Computed values

## Ge(111), with one H on each top Ge atom, etch step (*Ge)SiH(OH)2 + HCl(g) → *GeH + SiHCl(OH)2(g) (HCl breaking the last Si-Ge back bond), 1.25 nm² cell
HSE06-D3(BJ)//r2SCAN+rVV10 with a ωB97M-V cluster correction results
remark: not checked against measurements
adsorption energy E_ads before reaction (negative = exothermic): -0.31 eV
ΔE (separated reactants → separated products): -0.68 eV
ΔE_rxn from isolated reactants to adsorbed products (before desorption): -0.96 eV
desorption energy of the gas-phase product: 0.28 eV

## [Bi(C2H3N3)(H2O)7]³⁺(aq) + C2H3N3(aq) ⇌ [Bi(C2H3N3)2(H2O)6]³⁺(aq) + H2O, ligand, in any protonation state: 1,2,4-triazole
r2SCAN-D4/SMD//B3LYP-D4 with 12 explicit outer waters results
remark: the same calculation in ωB97M-V/SMD missed its lab check; the method's mean absolute error on like measurements is 2.9 log units
log10 of the stability constant at 25 °C: 1.1

## non-crystalline Al2O3 carrying 7.2 fluorine atoms per nm² of surface, Mg atom (bonded to 6 C, and to 2 F of the surface) of intact adsorbed MgCp2, adsorbate coverage of 0.90 per nm²
r2SCAN ΔSCF on r2SCAN+rVV10 geometries results
remark: its lab check passed, but had no case like this; one small patch, and a learned potential made the glass; the surface is metastable, as it has a lower form; partly dissociated, with a bond stretched by over 18%; its calibration, in a metal, may not carry over; a bond of the surface opens
Mg 2p3/2 binding energy (referenced to the vacuum level of the adsorbate-free surface, calibrated to one measured line): 57.57 eV

## unsupported (-111) nanosheet comprising 6 cationic layers of m-HfO2 (P21/c), with 2 H2O taken up on each face, doped with 1 Ti for Hf per 44 Å² cell, dopants in the middle layers
one-shot HSE06 on r2SCAN+rVV10 orbitals and geometries results
remark: not checked against measurements
solution energy E_sol referenced to rutile-phase TiO2 and monoclinic HfO2: 0.383 eV per Ti

## bare, unpassivated (001) surface of the C54 polymorph of TiSi2, F atom (bonded to C; one of 7 alike) of intact adsorbed octafluorocyclobutane, adsorbate coverage of 0.64 per nm²
r2SCAN ΔSCF on r2SCAN+rVV10 geometries results
remark: not checked against measurements; the thin slab distorts; the surface is metastable, as it has a lower form; at best metastable, as a reacted form is lower
F 1s BE shift, initial-state part (adsorbate-free surface WF added, reference: F bonded to C in gas-phase C4F8): 0.28 eV

## gas-phase dissociative electron attachment e⁻ + TeMe(NHtBu) → Te(NHtBu)⁻ + CH3
r2SCAN-D4//ωB97X-D3(BJ) results
remark: not checked against measurements
thermodynamic threshold energy at 0 K: 0.41 eV

## lone Al adatom on stepped Zn(0001) at the B step (triangular microfacet)
r2SCAN+rVV10 results
remark: this method missed its lab check on metal adatoms; the adatom is metastable, as it's lower once it enters or rearranges the surface
adsorption energy at the step foot, relative to the free atom (negative = bound): -3.137 eV

## amorphous indium gallium zinc oxide with an atomic ratio of In:Ga:Zn = 4:2:3, O atom (bonded to 1 In, 1 Ga and 2 Zn; 3.23 Å from the defect) at an O vacancy (charge 0; the missing O was bonded to 2 In and 2 Zn; nearest metals Zn at 1.8 Å, In at 1.9 Å, Zn at 2.1 Å, In at 2.4 Å and Ga at 3.4 Å)
r2SCAN results
remark: not checked against measurements; a learned potential made the glass; with the core hole its sign may differ
initial-state O 1s core-level shift (CLS) from the mean O binding energy in the defect-free film: 0.11 eV
initial-state O 1s core-level shift (CLS) from the same atom's binding energy in the pristine structure: 0.01 eV